## SiH3SiH2SiH2 adsorbed on Si-terminated PtSi(011) (axes b < a < c) precovered with 5.1 F per nm², 1.58 nm² cell
rev-vdW-DF2 results
shortest bond from adsorbate Si to surface Pt: 2.50 Å
longest Si-H bond length within the adsorbate: 1.51 Å
Si-Si bond length within the adsorbate: 2.35 Å